{"compound": "Mg_2/NH-TiN(111) (full NH layer on the next N sites)", "system": "energetically best mounded or standing shape", "method": "r2SCAN+rVV10", "remark": "an idealized termination", "minimum Mg–Mg distance within the cluster [Å]": 3.07, "d_min to surface N [Å]": 2.08, "Bader charge transfer from the cluster to the support (positive when the cluster loses electrons) [e]": 1.11, "net spin magnetization of the cluster by Hirshfeld partitioning [Bohr magnetons]": 0.7, "cluster–support adhesion energy, E_adh (gas-phase cluster fixed in the adsorbed geometry as reference, positive for binding) [eV]": 2.25}